At the optB86b-vdW level, a bilayer of α-In2Se3-type Al2Te3 (fourfold side up) on α-In2Se3-type Al2Te3 (fourfold side down) in AbBcA AbCcA stacking (stacking listed bottom to top, anions in uppercase) (remark: not checked against measurements; sensitive to the choice of valence shells) shows an energy relative to AbBcA BcAaB stacking of 105.24 meV per unit cell and an interlayer spacing between the facing atomic planes of 4.155 Å.